Simulation summary

Al3PAsSb in P1, neutral Al vacancy (site 1 of 6), 48-atom cell, from the pure elements / HSE06 (remark: doubtful: it includes the strain energy of another functional's geometry) / formation energy 4.93 eV
Zn2Pd9W in P4/mmm, Au_Pd (site 3 of 4), 2.78% Au / PBEsol / density of states within about 0.4 eV of the Fermi level 0.658 states/eV per atom
GaS in R-3m, Li_S, 1 in 14 / LMBJ / net spin moment of the cell 1 μB / largest spin moment on one atom 0.101 μB
Au2K2Cs in Cmc21 / r2SCAN / volume 40.1 Å³/atom
GaAlSeS in P-3m1 / LDA / hole mass (harmonic mean over directions) 0.456 m_e
Zn3Rb6PTe5 in P-1, far pair / HSE06 / shortest distance between the two P atoms 5.493 Å
SnTe3 in P4/mmm, (110) face, 12.6 Å film / HSE06 (remark: doubtful) / density of states within about 0.2 eV of the Fermi level 0.342 states/eV per atom
RhPdIn2 in P4/mmm, neutral C interstitial, 32-atom cell / r2SCAN / largest shift of a host atom 0.267 Å